DFT results

Formula, Space group, System, Method, Remark, Isotropic ²⁹Si hyperfine coupling a [MHz], Axial ²⁹Si hyperfine coupling b (A∥ = a + 2b) [MHz]
diamond cubic silicon, Fd-3m, "Ta_i, charge +1, spin 1, about C3v symmetry, nucleus: Si with 4 Si at 2.34 to 2.35 Å, 4.54 Å from the atom with the most spin, mean of 6 alike", r2SCAN on HSE06 geometries, the ground state is unsure; sensitive to the k-mesh; the isotropic part lacks core polarization, -5.84, -0.12
4H-SiC, P63mc, "B on C's site next to interstitial F, 4H polytype, charge +1, spin 1/2, on the quasi-cubic site of C, about Cs symmetry, nucleus: Si with 1 F at 1.68 Å and 3 C at 1.82 to 1.84 Å, 2.96 Å from the atom with the most spin", r2SCAN on HSE06 geometries, the isotropic part lacks core polarization, -6.96, -1.44